Calculated properties

Within PBE+D3, AlGa4N3P2 (R3m) is found to have a mean density of states in a window of roughly ±0.4 eV centred on EF of 0.053 states/eV per atom. Within r²SCAN, the point defect Cd(Al) (next to 1 N) in Al3N2P (P3m1) (doped with 16.7% cadmium) is found to have a mean density of states in a window of roughly ±0.4 eV centred on EF of 0.145 states/eV per atom. The point defect O(P) (site 3 of 3) in ordered Ta0.25Nb0.75As0.25P0.75 (Cm) (1 out of 9) was studied in r²SCAN, where its mean density of states in a window of roughly ±0.4 eV centred on EF equals 0.236 states/eV per atom. Within LDA, the point defect Al(Pb) (8-fold site) in shandite-type Pb2Co3S2 (R-3m) (doped with 12.5% aluminum) is found to have a mean density of states in a window of roughly ±0.4 eV centred on EF of 0.652 states/eV per atom, a spin polarisation near the Fermi level of 2.66 %, a net spin magnetic moment per cell of 1.546 μB and a maximum atom-resolved spin moment of 0.133 μB.